First-principles data

We ran PBE on tritin tetranitride [I4̄3d, cubic] and found that its calculated band gap is 0.36 eV. In the lab, Sn3N4 (γ, spinel, Fd-3m) shows a band gap of 1.55 eV.
When delta-NiIn is calculated with LDA, the calculated band gap is 0.00 eV.
When magnesium zinc tin oxide (MgZnSnO₄) [Imma, orthorhombic] (+2.4% biaxial strain in the (001) plane) is calculated with LDA, the calculated band gap is 0.80 eV.
We ran PBE0 on Zn₂GeHfO₆ [R3, rhombohedral] and found that its calculated band gap is 5.37 eV.
When ordered Ta₀.₄Nb₀.₆C [Immm, orthorhombic] (on the lattice of Ta2Nb3N5) is calculated with LAK, the calculated band gap is 0.00 eV.
We ran B3LYP on ordered Zr₀.₂₅Ti₀.₇₅O₂ [Cmmm, orthorhombic] and found that its calculated band gap is 3.63 eV.
We ran AM05 on ordered CoGa₀.₅Al₀.₅ [P4/mmm, tetragonal] and found that its calculated band gap is 0.00 eV.
When magnesium metasilicate [R32, rhombohedral] (+2.4% uniaxial strain along [1-100], other dimensions held) is calculated with PBE+D3(BJ), the calculated band gap is 4.55 eV. Measurements on unstrained MgSiO3 (enstatite, Pbca) find a band gap of 8.8 eV (300 K, normal-incidence specular reflectance).